First-principles data

Calculations on the etch step (*O)3SiF + HF(g) + NH3(g) → (*O)2SiF2 + *OH + NH3(g) (HF breaking the Si-O back bond, with NH3 as the proton's relay; once the site has reacted with 1 HF) on siloxane-terminated α-quartz SiO2(0001), bare (computational cell spanning 1.44 nm² in the surface plane) with transition-state theory on HSE06-D3(BJ)//r2SCAN+rVV10 (remark: r2SCAN+rVV10 missed its lab check on barriers; the products lie above the transition state) yield a log10 of the rate constant of crossing the barrier in s⁻¹ (from the adsorbed state, 25 °C) of 6.0, a log10 of the rate constant of crossing the barrier in s⁻¹ (from the adsorbed state, 250 °C) of 8.1 and a log10 of the rate constant of crossing the barrier in s⁻¹ (from the adsorbed state, 600 °C) of 9.3.